HSE06+D3 run on AlYSe3 (R3m) finished: calculated band gap E_g = 2.1 eV